Calculated properties

compound  system  functional  remark  result
the reaction CH3C(CH2)CH2* + O* → CH3C(CH)CH2* + OH* on W(110)  -  rev-vdW-DF2  this method missed its lab check  reaction barrier referenced to the separately adsorbed reactants 1.39 eV
aqueous cleavage of the Ge-Si bond of Ge(OSiH3)(SiH3)2-SiH3 (a cluster model of SiGe under its native oxide) by HF  3 more waters included explicitly, 1 mol dm⁻³ etchant, proceeds directly with no adduct  ωB97M-V/SMD//B3LYP-D4  this method missed its lab check  electronic energy of the reactant complex relative to the isolated reactants -26.3 kJ mol⁻¹; electronic energy of the transition state relative to the separated reactants (Ge-F forms, Ge-Si breaks and 3 H transfers) 106.1 kJ/mol; electronic energy of the product complex relative to the isolated reactants -52.9 kJ mol⁻¹